{"compound": "Sn2CeTlBr8", "space_group": "P2/m, no. 10", "method": "r2SCAN+U shifted to the HSE06 gap", "refractive index for 589 nm light polarised at an angle of 43° to the a-axis": 2.05, "index of refraction for b-polarized light (589 nm)": 2.09, "n at 589 nm along the indicatrix axis 44° from the crystallographic c axis": 2.10}